Simulation summary

Tb3SbO7 (space group No. 63); DFT-r2SCAN; mh* (∥ a): 0.77 m₀; hole effective mass along the b axis: 3.0 m₀; hole effective mass along the c axis: 3.5 m₀
Li2PbPuSe4 (space group P2/m); DFT-r2SCAN; mh at 14° to the (001) plane normal: 0.56 m₀; hole effective mass along the b axis: 0.90 m₀; effective hole mass along a direction 14° from the a axis: 3.2 m₀